Within GGA-PBEsol, AuGa in Pnma is found to have a bulk modulus of 108 GPa.

Ba4P2O in I4/mmm was studied in r²SCAN+rVV10, where its bulk modulus equals 47 GPa.

Pb3In4O12 in P-1 was studied in r²SCAN+rVV10, where its bulk modulus equals 163 GPa.

Within r²SCAN+rVV10, B₃O₆Sb in #5 is found to have a bulk modulus of 63 GPa.

Ga₂GeO₅ in #2 was studied in r²SCAN+rVV10, where its bulk modulus equals 161 GPa.

Within r²SCAN+U, quadruple perovskite Cu₃O₁₂Sn₄Sr is found to have a bulk modulus of 199 GPa.

Within r²SCAN, GeMgMn in #129 is found to have a bulk modulus of 67 GPa.

Within r²SCAN, Ta2CrB2 in P4/mbm is found to have a bulk modulus of 295 GPa.

K2Cu5Te5 in Cmcm was studied in r²SCAN, where its bulk modulus equals 27 GPa.

CrMg₃O₆ in #148 was studied in r²SCAN, where its bulk modulus equals 153 GPa.

Al₃Cr in #139 was studied in r²SCAN, where its bulk modulus equals 102 GPa.

Within r²SCAN, FeRe₃ in #221 is found to have a bulk modulus of 329 GPa.

RbSrI3 in Cmcm was studied in r²SCAN+rVV10, where its bulk modulus equals 16 GPa.

Mg₃SeTe₂ in #9 was studied in r²SCAN, where its bulk modulus equals 41 GPa.

double perovskite Ba₂INaO₆ was studied in r²SCAN, where its bulk modulus equals 88 GPa.

CoCuSn₂Zr₂ in #122 was studied in r²SCAN, where its bulk modulus equals 126 GPa.